First-principles data

Calculations on Er$_{Al}$ in alpha-Al$_2$O$_3$ [No. 167] (charge state q = 0) with PBEsol yield a distance from Er to O (the 3 nearest O) of 2.05 Å, a stretching force constant between Er and O (the 3 nearest O) of 15.4 eV/Å², a distance from Er to O (the 4th to 6th nearest O) of 2.26 Å and a stretching force constant between Er and O (the 4th to 6th nearest O) of 3.7 eV/Å². With HSE06, we obtain for Er incorporated on the In sublattice in bixbyite indium oxide [Ia-3, No. 206] (indium site of C2 point symmetry, uncharged defect) a distance from Er to O (the 2 nearest O) of 2.18 Å, a stretching force constant between Er and O (the 2 nearest O) of 5.6 eV/Å², a distance from Er to O (the 3rd to 4th nearest O) of 2.23 Å, a stretching force constant between Er and O (the 3rd to 4th nearest O) of 4.8 eV/Å², a distance from Er to O (the 5th to 6th nearest O) of 2.28 Å and a stretching force constant between Er and O (the 5th to 6th nearest O) of 3.2 eV/Å².